Simulation summary

Crystal; Method; Shortest distance to an Mg atom at the most stable adsorption site [Å]; z_ad − z_top(clean) at the lowest-energy site [Å]; abs(m_s) of the adatom from Hirshfeld partitioning, lowest-energy adsorption site [μB]
Fe adatom on Mg(0001); r2SCAN+rVV10; 2.60; 1.66; 3.19